crystal, symmetry, theory, remark, formation energy referenced to the Fm-3m phases of Cs2AgBiBr6 and Cs2AgBiI6 [meV/atom]
tetragonal Cs2AgBiI2Br4, No. 139, PET-MAD-S 1.6 (machine-learned potential), doubtful: the cell and its end members may not have kept one structure, 5.652